[DFT-PBEsol] YBC (P-6m2) (remark: doubtful: the cell and its end members may not have kept one structure): ΔE_mix vs. P6/mmm YB2 and P6/mmm YC2 = -135.0 meV per atom